First-principles data

formula & space group & case & functional & remark & maximum zone-center phonon frequency (no LO-TO splitting) [1/cm] \\
\hline
InAl$_{4}$N$_{2}$P$_{3}$ & R3m, #160 & - & DFT (LDA) & without LO-TO splitting & 713 \\
NaIrS$_{2}$ & P$\bar{3}$m1, #164 & - & PET-MAD-S 1.6 (machine-learned potential) & without LO-TO splitting & 335 \\
CaLu$_{2}$O$_{4}$ & Cmcm, #63 & - & PET-OMAD-S (machine-learned potential) & without LO-TO splitting & 514 \\
delta-AuSn & P63/mmc & +2.4% biaxial strain in the (0001) plane, other dimensions held & DFT-PBEsol & without LO-TO splitting & 158 \\
Nb2CuCS2 & P3m1 & -1.5% biaxial strain in the (11-20) plane & DFT-PBEsol & without LO-TO splitting & 665 \\
Ca$_{2}$CdIBr$_{5}$ & Cm, #8 & +1.2% uniaxial strain along [010] & rVV10 & without LO-TO splitting & 226 \\
CSe$_{2}$ & R$\bar{3}$c, #167 & - & HSE06+D3(BJ) & without LO-TO splitting & 1353 \\
Mn2FeNi & Pmm2 & - & SG4 & without LO-TO splitting & 336 \\